compound & space group & case & theory & remark & result \\
\hline
YRh₃Si₂ & P6/mmm, #191 & electrons as charge carriers & r2SCAN+SOC & The undoped crystal's own electrons and holes change the coefficient by 10 μV/K or more up to 10²¹ per cm³ at 300 K, up to 10²¹ at 600 K and up to 10²¹ at 900 K, and the second set's often at heavier doping and lower temperature too. Those values hang on the overlap, and on giving electrons and holes the same relaxation time. HSE06 gives these bands no gap & highest power factor over relaxation time (300 K) 1.6 ×10¹⁰ W/(m K² s); highest power factor over relaxation time (600 K) 3.7 ×10¹⁰ W/(m K² s); highest power factor over relaxation time (900 K) 4.8 ×10¹⁰ W/(m K² s) \\
Hf₂TiNi₄Sb₄ & I4̄2m, #121 & holes & r2SCAN+SOC & The undoped crystal's own electrons and holes change the coefficient by 10 μV/K or more up to 10¹⁸ per cm³ at 600 K and up to 10¹⁹ at 900 K, and the second set's often at heavier doping and lower temperature too. Those values hang on the gap, and on giving electrons and holes the same relaxation time. HSE06 gives these bands a gap of 0.73 eV & highest power factor over relaxation time (with a coefficient of at least 100 microvolt per K, 300 K) 10 ×10¹⁰ W/(m K² s) \\
In(TeO₃)F & P2₁/c, #14 & holes & HSE06+SOC & - & highest power factor over relaxation time (300 K) 6.5 ×10¹⁰ W/(m K² s); highest power factor over relaxation time (600 K) 12 ×10¹⁰ W/(m K² s); highest power factor over relaxation time (900 K) 15 ×10¹⁰ W/(m K² s) \\
Mg₅TeSe₄ & I4̄m2, #119 & electrons as charge carriers & r2SCAN+SOC & - & highest power factor over relaxation time (300 K) 1.9 ×10¹⁰ W/(m K² s); highest power factor over relaxation time (600 K) 5.1 ×10¹⁰ W/(m K² s); highest power factor over relaxation time (900 K) 11 ×10¹⁰ W/(m K² s) \\